{"formula": "monoclinic HfO2", "sg": "P21/c", "case": "Y on Hf's site next to interstitial H, net spin 1 μB at charge -1 and 0 μB at charge -2, in a metastable form at charge -1", "xc": "HSE", "remark": "one charge is never the lowest (negative U); the pair isn't bound at some charges; such values missed their lab check", "emission FWHM at 0 K for electron capture in charge state -1 [eV]": 0.59}